Simulation summary

Q: What does ωB97M-V//r2SCAN+rVV10 give for (2,4-dimethylpentadienyl)(ethylcyclopentadienyl)ruthenium adsorbed on a full inhibitor layer of butylphosphonic acid (bound by BuPO3H2 + OH* → PC4H10O3* + H2O; 3.4 per nm²) on amorphous SiO2 with 4.1 OH per nm² (1.45 nm² cell) (remark: not checked against measurements; one patch of a glass that a learned potential made; the slab has a lower form)?
A: The molecular adsorption energy, E(surface + molecule) − E(surface) − E(molecule) is -0.98 eV.

Task: estimate the rev-vdW-DF2//r2SCAN+rVV10 result for bis(cyclopentadienyl)dimethylhafnium adsorbed on a full inhibitor layer of acetylacetone (enol) (bound by Hacac + NH2* → C5H7O2* + NH3; 3.4 per nm²), less one molecule per cell, on NH₂/NH-terminated amorphous Si₃N₄ (4.3 NH₂/nm², 4.3 NH/nm²) (1.16 nm² cell) (remark: not checked against measurements; one patch of a glass that a learned potential made; the slab has a lower form).
Answer: molecular adsorption energy, E(surface + molecule) − E(surface) − E(molecule) -0.70 eV

Q: What does rev-vdW-DF2//r2SCAN+rVV10 give for (1-ethyl-1,4-cyclohexadiene)(ethylbenzene)ruthenium adsorbed on amorphous Al₂O₃ surface bearing 7.2 OH groups per nm² (1.11 nm² cell) (remark: not checked against measurements; one patch of a glass that a learned potential made; the slab has a lower form)?
A: The molecular adsorption energy, E(surface + molecule) − E(surface) − E(molecule) is -1.06 eV.

Task: estimate the optB88-vdW//r2SCAN+rVV10 result for H2O adsorbed on a full inhibitor layer of butylphosphonic acid (bound by BuPO3H2 → PC4H10O3* + ½ H2; 5.7 per nm²) on bare Ru(0001) (1.57 nm² cell) (remark: r2SCAN+rVV10 missed its lab check on layers' densities and losses; includes a rearrangement of the surface).
Answer: molecular adsorption energy, E(surface + molecule) − E(surface) − E(molecule) -0.57 eV

Q: What does optB88-vdW//r2SCAN+rVV10 give for (cyclopentadienyl)tris(dimethylamido)hafnium adsorbed on a full inhibitor layer of butanethiol (bound by BuSH + OH* → C4H9S* + H2O; 3.3 per nm²) on amorphous HfO₂ surface bearing 6.7 OH groups per nm² (1.19 nm² cell) (remark: not checked against measurements; one patch of a glass that a learned potential made)?
A: The molecular adsorption energy, E(surface + molecule) − E(surface) − E(molecule) is -1.08 eV.

Q: What does r2SCAN+rVV10 give for tricarbonyl(trimethylenemethane)ruthenium adsorbed on a full inhibitor layer of butanethiol (bound by BuSH → C4H9S* + ½ H2; 5.6 per nm²) on bare TiN(100) (1.78 nm² cell) (remark: not checked against measurements; its electronic state is in doubt; the reference layer relaxed to a lower form)?
A: The molecular adsorption energy, E(surface + molecule) − E(surface) − E(molecule) is -0.30 eV.

Q: What does rev-vdW-DF2//r2SCAN+rVV10 give for TaCl5 adsorbed on a full inhibitor layer of butanethiol (bound by BuSH → C4H9S* + ½ H2; 6.1 per nm²), less one molecule per cell, on bare Cu(111) (1.48 nm² cell) (remark: not checked against measurements)?
A: The molecular adsorption energy, E(surface + molecule) − E(surface) − E(molecule) is -0.64 eV.

Task: estimate the optB88-vdW//r2SCAN+rVV10 result for Mo(CO)6 adsorbed on a full inhibitor layer of hexafluoroacetylacetone (enol) (bound by Hhfac → C5HO2F6* + ½ H2; 2.6 per nm²) on bare (110) face of molybdenum (1.54 nm² cell) (remark: not checked against measurements).
Answer: molecular adsorption energy, E(surface + molecule) − E(surface) − E(molecule) -0.55 eV